First-principles data

Crystal; Space group; Case; Theory; Remark; Result
tetragonal Au4In intermetallic; #87; (100) surface plane, thickness t = 13.2 Å; PBEsol; -; density of states within about 0.2 eV of the Fermi level 0.255 states/eV per atom
ZrNb3Al2C2; P3m1; (11-20) surface, 7.8 Å film; r2SCAN+rVV10; -; density of states within about 0.2 eV of the Fermi level 0.544 states/eV per atom
monoclinic rhodium cobalt selenide (Rh2CoSe6); #12; (110) surface plane, thickness t = 3.6 Å; PBEsol; -; "density of states within about 0.2 eV of the Fermi level 0.585 states/eV per atom; spin polarisation near the Fermi level -34.30 %; largest spin moment on one atom 0.861 μB"
tetragonal Sc3Ir2Ni intermetallic; #123; -; WC; -; density of states within about 0.2 eV of the Fermi level 0.440 states/eV per atom
tetragonal CaZr4Zn5 intermetallic; #123; (110) surface plane, thickness t = 9.5 Å; vdW-DF-C09; -; density of states within about 0.2 eV of the Fermi level 0.906 states/eV per atom
orthorhombic calcium platinum silicide (CaPtSi); #62; (010) surface plane, thickness t = 8.7 Å; rev-vdW-DF2; -; density of states within about 0.2 eV of the Fermi level 0.482 states/eV per atom
monoclinic Ti4CoAl3 intermetallic; #8; (010) surface plane, thickness t = 6.0 Å; HSE06; -; density of states within about 0.2 eV of the Fermi level 0.567 states/eV per atom
cubic vanadium germanide (VGe); #198; (001) surface plane, thickness t = 9.6 Å; rMS-RPBEl; -; density of states within about 0.2 eV of the Fermi level 0.546 states/eV per atom
MgIr4; -; (110) film, about 13 Å thick ({210} on the underlying cubic axes), with Cu for the outermost Ir; PBEsol; -; density of states within about 0.2 eV of the Fermi level 0.838 states/eV per atom
Au2GeSb; Pmmn; (001) surface, 14.8 Å film; HSE06; doubtful; density of states within about 0.2 eV of the Fermi level 0.332 states/eV per atom
monoclinic Pt3Sn4 intermetallic; #12; (110) surface plane, thickness t = 8.0 Å; r2SCAN+SOC; -; density of states within about 0.2 eV of the Fermi level 0.484 states/eV per atom
TiMnS4; P2/m; sheet, 1 layer; LDA; -; "density of states within about 0.2 eV of the Fermi level 0.291 states/eV per atom; spin polarisation near the Fermi level -40.57 %; largest spin moment on one atom 2.604 μB"
rhombohedral MoSiC2; #160; (11-20) surface plane, thickness t = 4.6 Å; r2SCAN; -; density of states within about 0.2 eV of the Fermi level 0.388 states/eV per atom
cubic Pd2ZnIn intermetallic; #225; -; r2SCAN+D3(BJ); -; "density of states within about 0.2 eV of the Fermi level 0.340 states/eV per atom; mean Fermi velocity 10.45 10⁵ m/s"
trigonal CoPt2Ni3 intermetallic; #164; -; HSE06; -; "density of states within about 0.2 eV of the Fermi level 0.282 states/eV per atom; spin polarisation near the Fermi level -8.59 %"
Ta4Au; Fmmm; -; r2SCAN; -; density of states within about 0.2 eV of the Fermi level 0.907 states/eV per atom